AlPdCaBa in R3m, #160
functional: r2SCAN+rVV10
colour CIELAB (L*): 84
colour CIELAB (a*): 1
colour CIELAB (b*): 8
colour CIELAB (C*): 8

Sr2Zn3SnGe4 in P-4m2
functional: r2SCAN
colour CIELAB (L*): 80
colour CIELAB (a*): 2
colour CIELAB (b*): -1
colour CIELAB (C*): 2

ZnCu2Mg8 in Immm, #71
functional: r2SCAN
colour CIELAB (L*): 92
colour CIELAB (a*): 0.00
colour CIELAB (b*): -1
colour CIELAB (C*): 1

AgPd4Sc3 in R-3m, #166
functional: r2SCAN
colour CIELAB (L*): 68
colour CIELAB (a*): 3
colour CIELAB (b*): 7
colour CIELAB (C*): 8

CrTa2B2 in P4/mbm, #127
functional: r2SCAN
colour CIELAB (L*): 77
colour CIELAB (a*): -1
colour CIELAB (b*): 2
colour CIELAB (C*): 2

BiSnAu2 in R-3m, #166
functional: r2SCAN
colour CIELAB (L*): 92
colour CIELAB (a*): -1
colour CIELAB (b*): -2
colour CIELAB (C*): 2

FeMgBa2O6 in Fm-3m, #225
functional: r2SCAN+U
colour CIELAB (L*): 64
colour CIELAB (a*): -9
colour CIELAB (b*): 4
colour CIELAB (C*): 10

antiperovskite SnSc3C
functional: r2SCAN
colour CIELAB (L*): 73
colour CIELAB (a*): 0.00
colour CIELAB (b*): 5
colour CIELAB (C*): 5

PdNiAs in Pnma, #62
functional: r2SCAN
colour CIELAB (L*): 82
colour CIELAB (a*): -1
colour CIELAB (b*): 6
colour CIELAB (C*): 6

InZr7 in Fm-3m, #225
functional: r2SCAN
colour CIELAB (L*): 77
colour CIELAB (a*): 2
colour CIELAB (b*): 1
colour CIELAB (C*): 2

TaPtTe5 in Cmcm
functional: r2SCAN+rVV10
colour CIELAB (L*): 71
colour CIELAB (a*): -1
colour CIELAB (b*): 3
colour CIELAB (C*): 3

GeP in R-3m
functional: r2SCAN+rVV10
colour CIELAB (L*): 67
colour CIELAB (a*): 0.00
colour CIELAB (b*): -3
colour CIELAB (C*): 3

Nb2Si in I4/mcm, #140
functional: r2SCAN
colour CIELAB (L*): 79
colour CIELAB (a*): 1
colour CIELAB (b*): 0.00
colour CIELAB (C*): 1

La2Ge2Te in R-3m, #166
functional: r2SCAN+rVV10
colour CIELAB (L*): 72
colour CIELAB (a*): 8
colour CIELAB (b*): 8
colour CIELAB (C*): 11

In3Au4Ba in P4/mmm, #123
functional: r2SCAN
colour CIELAB (L*): 89
colour CIELAB (a*): 1
colour CIELAB (b*): 0.00
colour CIELAB (C*): 1

Cu2NiLa in P-1, #2
functional: r2SCAN
colour CIELAB (L*): 78
colour CIELAB (a*): 0.00
colour CIELAB (b*): 2
colour CIELAB (C*): 2

Mg3Ca5 in P4/mmm, #123
functional: r2SCAN
colour CIELAB (L*): 82
colour CIELAB (a*): 4
colour CIELAB (b*): 8
colour CIELAB (C*): 9

AlNb2ZrB8 in P6/mmm, #191
functional: r2SCAN
colour CIELAB (L*): 79
colour CIELAB (a*): 3
colour CIELAB (b*): 4
colour CIELAB (C*): 5

Cu2ZnIn in P4/mmm
functional: r2SCAN
colour CIELAB (L*): 88
colour CIELAB (a*): 0.00
colour CIELAB (b*): -2
colour CIELAB (C*): 2

SnAl2Au8 in C2/m, #12
functional: r2SCAN
colour CIELAB (L*): 88
colour CIELAB (a*): 0.00
colour CIELAB (b*): 1
colour CIELAB (C*): 1

Pt2CrNb in P4/mmm, #123
functional: r2SCAN
colour CIELAB (L*): 81
colour CIELAB (a*): -1
colour CIELAB (b*): 0.00
colour CIELAB (C*): 1

Al2Ba2Ge3 in C2/m, #12
functional: r2SCAN
colour CIELAB (L*): 70
colour CIELAB (a*): 2
colour CIELAB (b*): -2
colour CIELAB (C*): 3

SrMgPdGe2 in I-4m2
functional: r2SCAN
colour CIELAB (L*): 70
colour CIELAB (a*): 0.00
colour CIELAB (b*): -4
colour CIELAB (C*): 4

ZnRu6Hf5 in Immm, #71
functional: r2SCAN
colour CIELAB (L*): 75
colour CIELAB (a*): 2
colour CIELAB (b*): 2
colour CIELAB (C*): 2

Bi8Ni3La4 in P-4m2, #115
functional: r2SCAN+rVV10
colour CIELAB (L*): 73
colour CIELAB (a*): 1
colour CIELAB (b*): 4
colour CIELAB (C*): 4

CuNiCa in Cm, #8
functional: r2SCAN
colour CIELAB (L*): 79
colour CIELAB (a*): 0.00
colour CIELAB (b*): 2
colour CIELAB (C*): 2

La3Au3Zn8 in C2/m
functional: r2SCAN
colour CIELAB (L*): 83
colour CIELAB (a*): -1
colour CIELAB (b*): 2
colour CIELAB (C*): 2

AgPd4Sr in F-43m, #216
functional: r2SCAN
colour CIELAB (L*): 79
colour CIELAB (a*): -2
colour CIELAB (b*): 4
colour CIELAB (C*): 5

SnPt4Rh4 in I4/mmm, #139
functional: r2SCAN
colour CIELAB (L*): 87
colour CIELAB (a*): -1
colour CIELAB (b*): 3
colour CIELAB (C*): 3

ZnAu2Hf in P6_3/mmc, #194
functional: r2SCAN
colour CIELAB (L*): 72
colour CIELAB (a*): 0.00
colour CIELAB (b*): -4
colour CIELAB (C*): 4

Sc8BiS4 in I4/m, #87
functional: r2SCAN
colour CIELAB (L*): 74
colour CIELAB (a*): 1
colour CIELAB (b*): 10
colour CIELAB (C*): 10

Rh8La3Ca in R3m, #160
functional: r2SCAN
colour CIELAB (L*): 81
colour CIELAB (a*): 4
colour CIELAB (b*): 7
colour CIELAB (C*): 8